Calculated properties

| compound | symmetry | case | theory | result |
|---|---|---|---|---|
| B2CoFe2Ni | Fmm2 | (110) face, 3.6 Å film | PBEsol | mean nearest-neighbor separation 1.960 Å; film thickness measured between the outermost atomic centers 2.484 Å; shortest interatomic distance d_min 1.830 Å |
| GePb | F-43m | Bi_Pb center, 6.25% Bi | PBE | D(E) averaged from about 0.4 eV below to about 0.4 eV above EF 0.209 states/eV per atom |